According to rev-vdW-DF2//r²SCAN+rVV10, a full inhibitor layer of hexanethiol (bound by HexSH → C6H13S* + H*, opening a bond of the surface) on amorphous Si3N4, surface groups: 4.3 NH2/nm² + 4.3 NH/nm² (1.16 nm² surface unit cell, packing density 2.6 molecules/nm²) (remark: r2SCAN+rVV10 missed its lab check on layers' densities and losses; one patch of a glass that a learned potential made; sensitive to the site; the slab has a lower form; this layer may not form) has a mean reaction energy per molecule of -1.03 eV and a reaction energy of putting back the most weakly held molecule of -0.63 eV. At the rev-vdW-DF2//r²SCAN+rVV10 level, a full inhibitor layer of CF3C2H4SH (bound by CF3C2H4SH → C3H4SF3* + ½ H2) on clean (0001) facet of Ru (1.57 nm² surface unit cell, packing density 5.7 molecules/nm²) (remark: r2SCAN+rVV10 missed its lab check on layers' densities and losses) shows a mean reaction energy per molecule of -2.07 eV and a reaction energy of putting back the most weakly held molecule of -1.68 eV. At the RPBE//r²SCAN+rVV10 level, a full inhibitor layer of acetic acid (bound by AcOH → C2H3O2* + ½ H2) on clean (110) facet of W (1.48 nm² surface unit cell, packing density 7.4 molecules/nm²) (remark: r2SCAN+rVV10 missed its lab check on layers' densities and losses) shows a mean reaction energy per molecule of -0.85 eV and a reaction energy of putting back the most weakly held molecule of 1.55 eV. According to r²SCAN+rVV10, a full inhibitor layer of 1-hexene (bound by BuCHCH2 + H* → C6H13*) on a-SiO2 (4.1 OH/nm²) (1.45 nm² surface unit cell, packing density 3.4 molecules/nm²) (remark: this method missed its lab check on layers' densities and losses; one patch of a glass that a learned potential made; the slab has a lower form; this layer may not form) has a mean reaction energy per molecule of -1.08 eV and a reaction energy of putting back the most weakly held molecule of -1.05 eV. According to optB88-vdW//r²SCAN+rVV10, a full inhibitor layer of trimethoxy(propyl)silane (bound by Si(nPr)(OMe)3 + H* → SiC5H13O2* + CH4O) on native oxide of tungsten, modeled as amorphous WO3 with 4.1 OH per nm² (1.46 nm² surface unit cell, packing density 2.0 molecules/nm²) (remark: r2SCAN+rVV10 missed its lab check on layers' densities and losses; one patch of a glass that a learned potential made) has a mean reaction energy per molecule of -0.93 eV and a reaction energy of putting back the most weakly held molecule of -0.91 eV. At the r²SCAN+rVV10 level, a full inhibitor layer of butylsilane (bound by SiH3(nBu) + H* → SiC4H11* + H2) on a-Al2O3 (7.2 OH/nm²) (1.11 nm² surface unit cell, packing density 2.7 molecules/nm²) (remark: this method missed its lab check on layers' densities and losses; one patch of a glass that a learned potential made; sensitive to the site; the slab has a lower form) shows a mean reaction energy per molecule of -1.44 eV and a reaction energy of putting back the most weakly held molecule of -1.21 eV. At the HSE06-D3(BJ)//r²SCAN+rVV10 level, a full inhibitor layer of imidazole (bound by imidazole + OH* → C3H3N2* + H2O) on amorphous HfO2 with 6.7 OH per nm² (1.19 nm² cell, 3.3 molecules per nm²) (remark: r2SCAN+rVV10 missed its lab check on layers' densities and losses; one patch of a glass that a learned potential made; the full layer is unfavourable at 200 °C and 100 Pa) shows a mean reaction energy per molecule of 0.15 eV and a reaction energy of putting back the most weakly held molecule of 0.41 eV. At the optB88-vdW//r²SCAN+rVV10 level, a full inhibitor layer of butyl(dimethylamino)dimethylsilane (bound by SiMe2(nBu)(NMe2) → SiC8H20N* + ½ H2) on bare TiN(100) (1.78 nm² cell, 1.7 molecules per nm²) (remark: r2SCAN+rVV10 missed its lab check on layers' densities and losses; this layer may not form) shows a mean reaction energy per molecule of -1.22 eV and a reaction energy of putting back the most weakly held molecule of -1.12 eV. According to r²SCAN+rVV10, a full inhibitor layer of butanethiol (bound by BuSH → C4H9S* + ½ H2) on bare Cu(110) (1.08 nm² cell, 5.6 molecules per nm²) (remark: this method missed its lab check on layers' densities and losses) has a mean reaction energy per molecule of -1.83 eV and a reaction energy of putting back the most weakly held molecule of -1.85 eV. According to RPBE//r²SCAN+rVV10, a full inhibitor layer of phenol (bound by phenol → C6H5O* + ½ H2) on clean (110) facet of Mo (1.54 nm² surface unit cell, packing density 2.6 molecules/nm²) (remark: r2SCAN+rVV10 missed its lab check on layers' densities and losses) has a mean reaction energy per molecule of -1.11 eV and a reaction energy of putting back the most weakly held molecule of -0.37 eV.